First-principles data

RPBE run on Ti diffusion along the coincidence interface of Cu(111) with Ti-terminated TiN(111), 4:3 lattice match, 30° rotation, strains of -2.4% and -2.4% in TiN (remark: the same calculation in r2SCAN missed its lab check; an idealized interface; may depend on the cell's width) finished: migration barrier of the pair of substitutional Ti and a vacancy on Cu sites (along [-101]) = 0.59 eV, migration barrier of the pair of substitutional Ti and a vacancy on Cu sites (along [1-21]) = 0.59 eV